Calculated properties

a-MoO3 with 4.1 OH/nm² (Mo native oxide model), reaction O-H* + Ru(tmm)(CO)3 → O-Ru(CO)3(tmm·H)* (Ru(tmm)(CO)3 = tricarbonyl(trimethylenemethane)ruthenium) at a full inhibitor layer of 3-hexyne (bound by hexyne + H* → C6H11*; 2.7 per nm²), less one molecule per cell,, 1.46 nm² periodic slab model; HSE06-D3(BJ)//r²SCAN+rVV10 (remark: not checked against measurements; a surface atom is drawn up, over an unknown barrier; one patch of a glass that a learned potential made); reaction energy to the adsorbed products, relative to the separated reactants -0.43 eV